First-principles data

ωB97M-V//ωB97X-D3(BJ) run on the gas-phase dissociation GeCl2(CO)⁻ (in loosely held pieces) → GeCl(CO)⁻ + Cl (remark: not checked against measurements) finished: dissociation energy at 0 K = 3.80 eV
DD-r2SCAN run on monoclinic HfO2 [No. 14], complex formed by a N substitutional on O and a N substitutional on O, 3-fold Hf-coordinated O site (mean distance 2.08 Å) and 3-fold Hf-coordinated O site (mean distance 2.08 Å), total magnetic moment 1 μB for q = +3 and 2 μB for q = +2, metastable configuration for q = +2 (remark: it has rearranged away from the named sites; such values missed their lab check) finished: vertical emission energy for radiative electron capture at charge state +3 = 2.41 eV, vertical optical ionization energy, electron to the conduction band, initial charge state +2 = 5.44 eV
harmonic transition-state theory on r2SCAN+rVV10//rev-vdW-DF2 run on dissociation of adsorbed SiClI into adsorbed SiCl and I on Si/Ti-terminated C54 TiSi2(131) (a < b < c setting) (remark: the same calculation in rev-vdW-DF2 missed its lab check on barriers; no saddle was found on the path; further bonds break past the saddle) finished: log10(k1/s⁻¹), forward step, T = 200 °C = 12.9, log10(k1/s⁻¹), forward step, T = 300 °C = 13.0, log10(k1/s⁻¹), forward step, T = 400 °C = 13.1, lg(k_rev/s⁻¹) at 300 °C, site-normalised, unit coverages = 12.2
r2SCAN+rVV10 run on free-standing wz-ZnO(0001) (bulk space group P6_3mc, thickness of 7 cation layers), 2×2 cell, with 2 × (OH⁻ added on the positive face and H⁺ added on the negative face), doped with 1 Ga for Zn and 1 N for O per 36 Å² cell, dopants in the outermost cation layer at the polarization's negative face (remark: not checked against measurements; sensitive to the arrangement of H; the k-mesh can miss a band edge) finished: ionization potential of the positively poled surface = 4.26 eV, ionization potential of the negatively polarized surface = 4.67 eV, depth of the conduction band minimum below the vacuum level of the positive polar face = 2.98 eV, EA of the negatively polarized surface = 3.39 eV, calculated band gap (counting any surface states) = 1.28 eV
DFT (r2SCAN) run on Cl substituting for Sc at the coincidence interface of Al3Sc(111) with N-terminated wurtzite AlN(000-1), one solute atom per 1.16 nm², matched at 4:13 surface cells, rotated by 13.9°, AlN strained by 3.2% and 3.2% (remark: not checked against measurements; an idealized interface, with no sites tried inside the AlN; the solute relaxes over 1 Å off that site) finished: energy of the solute at its most stable segregation site minus that on a substitutional site in bulk Al3Sc = -3.06 eV
DFT (r2SCAN) run on Mo5Si3 [No. 140], W5Si3-type phase, under pure shear stress on (110) along [1-11] finished: strain normal to the shear plane at 1.4% shear strain = 0.0 %, strain normal to the shear plane at 3.5% shear strain = 0.1 %, strain normal to the shear plane at 7% shear strain = 0.4 %, strain normal to the shear plane at 10.5% shear strain = 0.8 %, strain normal to the shear plane at 14% shear strain = 1.5 %, strain normal to the shear plane at 17.5% shear strain = 2.2 %
r2SCAN ΔSCF on r2SCAN+rVV10 geometries run on beta-Si3N4 (0001) (clean surface), F atom (bonded to Si of the surface) of reacted hexafluorobutadiene (split into C2F3 (on N and Si), C2F2 (on N and Si) and F (on Si)), adsorbed at an areal density of 0.67/nm² (remark: its lab check passed, but had no case like this; the surface is metastable, as it has a lower form; other products may be lower) finished: F 1s BE (vs. E_vac of the adsorbate-free surface, one-point calibration to experiment) = 691.53 eV
DD-PBE0 on HSE06 geometries run on 4H-SiC [P63mc], F on C's site next to vanadium (V, which isn't a vacancy) on Si's site, 4H polytype, charge 0, spin 1, on the hexagonal site of Si and the quasi-cubic site of C, about Cs symmetry, nucleus: Si with 4 C at 1.87 to 1.90 Å, 3.16 Å from the atom with the most spin, mean of 2 alike finished: spin density integrated over the atom's Voronoi cell = 0.007 electrons